RbKAl₂F₈ (#65)
functional: DFT (LDA)
remark: doubtful: it includes the strain energy of another functional's geometry
ΔH_mix relative to KAlF₄ (P4/mbm) and RbAlF₄ (P4/mbm): 1.298 meV per atom